Relaxed structures from a DFT study of the aqueous cleavage of the In-O bond of In(OH)2(H2O)-OZn(OH)(H2O)2 (a cluster model of an oxide of In, Ga, Zn or Sn, such as IGZO or ITO) by H2O2 (keeping its O-O bond); 3 further explicit waters

They can include metastable forms and fragments. Learned potentials proposed many of the starting structures.

An intermediate (17 H, 1 In, 12 O and 1 Zn atoms, singlet), relaxed in B3LYP-D4 in a continuum of water:
31
pbc="F F F"
O 0.996 1.439 -0.888
Zn 0.202 0.846 1.005
O 2.174 0.111 1.523
O -1.642 1.721 0.429
O -0.435 -1.039 0.497
In -1.041 -1.293 -1.576
O 0.889 -2.147 -1.957
O -2.229 -2.87 -2.243
O -0.675 0.477 -2.675
O -2.828 -0.283 -0.666
O -3.138 -1.005 0.571
O 0.767 2.786 1.822
O -0.419 0.479 3.064
O 2.783 -0.679 -0.966
H 1.777 0.868 -1.06
H 2.531 -0.299 0.691
H 2.135 -0.605 2.177
H 0.221 -1.7 0.761
H -2.176 2.006 1.185
H 0.996 -2.332 -2.902
H -1.649 -3.554 -2.61
H 0.343 1.176 -1.613
H -1.486 1.002 -2.741
H -2.183 0.99 -0.043
H -2.23 -1.145 0.932
H 1.619 2.762 2.286
H 3.64 -0.902 -1.356
H -0.818 1.248 3.502
H -1.091 -0.22 3.115
H 0.88 3.454 1.126
H 2.088 -1.293 -1.392

An intermediate (17 H, 1 In, 12 O and 1 Zn atoms, singlet), relaxed in B3LYP-D4 in a continuum of water:
31
pbc="F F F"
O 3.536 2.788 0.315
Zn 2.324 1.381 -0.076
O 2.866 -0.369 0.873
O 2.359 0.559 -1.96
O 0.358 1.461 0.159
In -0.843 -0.308 -0.054
O 0.132 -0.676 -1.936
O -2.46 0.926 -1.106
O -1.9 -2.142 -0.04
O 0.368 -2.812 1.163
O 0.565 -1.375 1.315
O -1.406 0.762 -3.549
O -0.458 -0.652 3.64
O -2.05 0.408 1.784
H 3.1 3.648 0.225
H 3.311 -0.232 1.724
H -0.776 0.142 -3.077
H 2.342 1.214 -2.674
H 1.479 0.026 -2.031
H 0.191 -1.625 -2.121
H -2.241 0.935 -2.082
H -0.543 -2.825 0.75
H -2.644 -2.089 0.579
H -3.34 0.524 -1.031
H 2.001 -0.88 1.077
H -1.879 0.213 -4.192
H -1.565 0.093 2.599
H -0.829 -1.42 4.098
H 0.098 1.969 0.942
H -2.106 1.374 1.856
H 0.009 -1.017 2.83

An intermediate (17 H, 1 In, 12 O and 1 Zn atoms, singlet), relaxed in B3LYP-D4 in a continuum of water:
31
pbc="F F F"
O -1.047 -2.7 0.306
Zn -1.613 -0.853 -0.659
O -2.188 0.873 -1.842
O -2.348 -0.102 1.015
O 0.31 -0.474 -1.054
In 1.503 0.17 0.649
O 1.052 -1.758 1.438
O 2.314 0.764 2.546
O 1.958 1.919 -0.462
O -0.378 1.26 1.619
O -0.184 1.237 3.058
O 3.483 -0.764 -0.171
O -0.316 2.766 -1.508
O -2.829 -1.973 -1.935
H -0.755 -3.38 -0.319
H -1.509 1.597 -1.717
H -3.032 1.252 -1.552
H 0.391 0.196 -1.749
H -2.483 -0.808 1.664
H 1.036 -1.736 2.406
H 2.792 1.602 2.45
H -0.202 -2.397 0.805
H 2.341 2.59 0.123
H -1.259 0.661 1.446
H 0.821 1.094 3.078
H 3.441 -1.732 -0.243
H -2.918 -1.619 -2.836
H -0.089 3.203 -2.342
H 0.563 2.465 -1.113
H 3.722 -0.449 -1.059
H -2.578 -2.905 -2.04

The products' complex (17 H, 1 In, 12 O and 1 Zn atoms, singlet), relaxed in B3LYP-D4 in a continuum of water:
31
pbc="F F F"
O 4.493 -1.921 -1.553
Zn 2.893 -1.095 -0.927
O 2.322 -1.679 0.986
O -2.952 0.855 -0.721
O 2.5 0.818 -0.85
In -1.135 0.264 0.155
O 0.076 1.153 -1.551
O -4.566 0.914 1.361
O -2.299 -0.317 2.06
O 1.379 1.356 1.462
O 0.585 0.136 1.473
O -1.007 2.431 1.006
O -0.855 -1.728 -0.499
O 1.279 -1.936 -1.88
H 5.26 -1.36 -1.371
H 3.033 -1.61 1.641
H 0.4 -1.877 -1.338
H -1.63 -2.026 -0.999
H -3.207 0.215 -1.402
H 1.081 1.049 -1.357
H -4.078 0.91 0.48
H 1.906 1.252 0.607
H -1.889 0.029 2.869
H -1.111 3.118 0.329
H 1.614 -0.99 1.255
H -0.045 2.418 1.24
H -0.091 0.671 -2.376
H -3.204 0.1 1.998
H 3.175 1.385 -1.25
H 1.411 -2.873 -2.087
H -5.335 0.338 1.239

The reactants' complex (17 H, 1 In, 12 O and 1 Zn atoms, singlet), relaxed in B3LYP-D4 in a continuum of water:
31
pbc="F F F"
O -2.262 2.348 -0.454
Zn -0.32 2.628 -1.026
O -0.459 1.417 -2.691
O -0.847 -3.042 3.175
O 0.705 1.346 0.114
In -0.211 -0.637 0.449
O 0.135 -0.865 -1.664
O 1.952 -1.49 0.744
O -2.262 -0.095 0.172
O 2.759 0.863 -1.546
O 2.704 -0.576 -1.687
O 0.339 4.394 -1.231
O -0.746 -2.892 0.511
O -0.284 -0.549 2.563
H -2.521 2.887 0.309
H 0.194 1.63 -3.376
H -0.325 4.96 -1.649
H -0.082 -3.484 3.575
H -2.331 1.348 -0.152
H -0.279 -1.661 -2.029
H 2.467 -1.205 -0.054
H -2.755 -0.249 0.991
H -0.245 0.466 -2.38
H 2.058 1.057 -0.855
H 1.715 -0.753 -1.852
H -0.582 -2.073 3.076
H 0.972 1.745 0.956
H -0.831 -3.135 1.476
H -1.616 -3.063 0.115
H 0.563 -0.236 2.914
H 2.395 -1.086 1.507

An intermediate (17 H, 1 In, 12 O and 1 Zn atoms, singlet), relaxed in B3LYP-D4 in a continuum of water:
31
pbc="F F F"
O -2.843 0.763 -0.677
Zn -1.25 1.56 -1.62
O -0.739 0.004 -2.805
O -1.458 3.318 -2.279
O 0.162 1.194 -0.153
In 0.134 -1.038 0.823
O 0 -1.791 -1.197
O 0.469 -0.149 2.712
O -1.981 -0.921 0.983
O 2.288 -1.203 0.451
O 2.546 -2.197 -0.592
O 2.672 1.04 -0.837
O 0.153 -3.213 1.663
O 0.026 2.377 2.181
H -3.408 1.411 -0.229
H -0.02 0.192 -3.427
H 1.119 1.292 -0.465
H -0.645 3.62 -2.709
H -2.528 0.077 0.051
H -0.586 -2.561 -1.247
H 1.381 -0.307 2.999
H -2.231 -0.675 1.886
H -0.414 -0.772 -2.189
H 2.658 0.173 -0.318
H 1.669 -2.209 -1.063
H 3.276 1.626 -0.357
H 0.063 1.786 0.657
H 0.844 -3.76 1.252
H -0.679 -3.69 1.503
H 0.19 1.441 2.526
H -0.866 2.614 2.478
